Within SG4, Li2AgAuTiS4 [I222] (remark: doubtful: it includes the strain energy of another functional's geometry) is found to have a ΔH_f of -0.84 eV atom⁻¹.

Within r²SCAN+SOC, AgLu2Pd [P4/mmm] is found to have a ΔH_f of -0.64 eV atom⁻¹.

LiYTe2 [R-3m] was studied in DFT (r2SCAN), where its ΔH_f equals -1.56 eV atom⁻¹.

InMnSn [I4mm] was studied in WC (remark: doubtful: it includes the strain energy of another functional's geometry), where its ΔH_f equals 0.24 eV atom⁻¹.

Within hybrid DFT (HSE06), Rb2ZrClI2Br3 [Fmm2] is found to have a ΔH_f of -1.76 eV atom⁻¹.

H4LaLu [P4/mmm] (superlattice with 1/1 periodicity) was studied in DFT (PBEsol), where its ΔH_f equals -0.69 eV atom⁻¹.

Pt3Ru2 [R-3m] was studied in BEEF-vdW, where its ΔH_f equals -0.01 eV atom⁻¹.

Within DFT (r2SCAN), ordered YSe0.5S0.5 [R3m] is found to have a ΔH_f of -2.18 eV atom⁻¹.

Within DFT (r2SCAN), NaLi2P [R3m] is found to have a ΔH_f of -0.65 eV atom⁻¹.

PtRh5 [P4/mmm] was studied in PET-OMAD-S (machine-learned potential), where its ΔH_f equals -0.01 eV atom⁻¹.

Within rSCAN, MgMnSi [P4/nmm] (remark: not the ground state; doubtful: it includes the strain energy of another functional's geometry) is found to have a ΔH_f of -0.25 eV atom⁻¹.

Within hybrid DFT (HSE06), CoCu3Ni2Sn6 [R-3] is found to have a ΔH_f of -0.06 eV atom⁻¹.

NbNi2Si2 [I4/mmm] was studied in BLYP, where its ΔH_f equals -0.38 eV atom⁻¹.

ordered CaHf0.5Zr0.5P2 [P2/m] was studied in MS-PBEl, where its ΔH_f equals -1.29 eV atom⁻¹.

Within SOGGA11, IrPTe [P2_13] is found to have a ΔH_f of -0.66 eV atom⁻¹.

Within DFT-LDA, LiO2RbZn [C2/m] (remark: doubtful: it includes the strain energy of another functional's geometry) is found to have a ΔH_f of -1.76 eV atom⁻¹.

AgLaTe2 [P2_12_12_1] was studied in DFT (PBEsol), where its ΔH_f equals -0.95 eV atom⁻¹.

AlNiPdTi [F-43m] was studied in DFT (PBEsol), where its ΔH_f equals -0.67 eV atom⁻¹.

AlTaW6 [P4/mmm] was studied in LAK, where its ΔH_f equals 0.04 eV atom⁻¹.

Within DFT (r2SCAN), AgBi3O6 [P2/m] is found to have a ΔH_f of -0.97 eV atom⁻¹.

AlInNiPd [F-43m] was studied in BLYP, where its ΔH_f equals -0.35 eV atom⁻¹.

Au8F6Se [R-3] was studied in DFT (PBEsol), where its ΔH_f equals -0.39 eV atom⁻¹.

Within DFT (PBEsol), Pt5Rh [Cmmm] is found to have a ΔH_f of -0.01 eV atom⁻¹.

Within DFT (r2SCAN), HgNa2S2 [I4/mmm] is found to have a ΔH_f of -0.91 eV atom⁻¹.